Computed values

## zinc-blende AlAs (F-43m), interstitial H, charge -1
HSE06 results
d_H–Al (2 nearest Al): 1.88 Å
harmonic hydrogen–aluminum stretch constant for the 2 closest aluminum atoms: 0.9 eV/Å²
distance from H to each of its 3rd to 4th closest Al neighbors: 2.62 Å
radial force constant per pair for the 3rd to 4th shortest H–Al distances: -0.6 eV/Å²
minimum hydrogen–arsenic separation r_min: 2.77 Å
k_stretch(H–As) for the nearest As: 1.6 eV/Å²